First-principles data

At the DFT (r2SCAN) level, TiSb2 [I4/mcm] shows a magnetization M of 0.00 μ_B/atom.
At the DFT (r2SCAN) level, monoclinic GaGe3N5 [C2/m] shows a magnetization M of 0.00 μ_B/atom.
According to DFT (r2SCAN), orthorhombic GePtY [Pnma] has a magnetization M of 0.00 μ_B/atom.
At the hybrid DFT (HSE06) level, La2Tc3O9 [Imma] shows a magnetization M of 0.00 μ_B/atom.
At the DFT (r2SCAN) level, orthorhombic Ag2BaMnO6 [Pnma] shows a magnetization M of 0.00 μ_B/atom.
According to DFT (r2SCAN), monoclinic LaO5ScSr2 [P2_1] has a magnetization M of 0.00 μ_B/atom.
According to r2SCAN+rVV10, orthorhombic BiCo3 [Pmna] (remark: the magnetic order is undecided) has a magnetization M of 1.35 μ_B/atom.
According to DFT (r2SCAN), trigonal Be3O4Ru9 [P3m1] has a magnetization M of 0.00 μ_B/atom.
At the r2SCAN+rVV10 level, trigonal AsCrSe4Zr2 [P3m1] shows a magnetization M of 0.01 μ_B/atom.
At the DFT (r2SCAN) level, tetragonal Nb2Tc [I4/mmm] shows a magnetization M of 0.00 μ_B/atom.
According to r2SCAN+rVV10, AuInTe2 [P42/mbc] has a magnetization M of 0.00 μ_B/atom.
At the DFT (r2SCAN) level, trigonal AlCo2Si2 [P-3m1] shows a magnetization M of 0.00 μ_B/atom.
According to DFT (r2SCAN), triclinic O5PrScSi [P-1] (remark: 4f moments left out) has a magnetization M of 0.00 μ_B/atom.
At the r2SCAN+U+rVV10 level, VAsO4F [Pmmn] shows a magnetization M of 0.00 μ_B/atom.
According to DFT (r2SCAN), tetragonal AgAl2Fe [P4/nmm] has a magnetization M of 0.00 μ_B/atom.
According to DFT (r2SCAN), V2O5 [Imm2] has a magnetization M of 0.00 μ_B/atom.
At the DFT (r2SCAN) level, monoclinic As2CaS6Si [P2_1/c] shows a magnetization M of 0.00 μ_B/atom.
At the DFT (r2SCAN) level, rhombohedral Cr3NiSi4 [R3] shows a magnetization M of 0.00 μ_B/atom.
According to DFT (r2SCAN), tetragonal CoHfV2 [P4mm] (remark: the magnetic order is undecided) has a magnetization M of 0.10 μ_B/atom.
According to DFT (r2SCAN), SrCa4Si2 [Pnma] has a magnetization M of 0.00 μ_B/atom.
At the r2SCAN+U level, CuCoF3 [Pmn21] shows a magnetization M of 0.00 μ_B/atom.
At the r2SCAN+U level, BiFe2SbO8 [P2] shows a magnetization M of 0.00 μ_B/atom.
At the DFT (r2SCAN) level, ScHf5Nb2Mn8Fe3 [P-6m2] shows a magnetization M of 0.25 μ_B/atom.
According to DFT (r2SCAN), W5Si [P4/nmm] has a magnetization M of 0.00 μ_B/atom.